{"formula": "CuMo7N32TcZn23", "sg": "Cm", "xc": "r2SCANh", "computed energy gap [eV]": 1.9}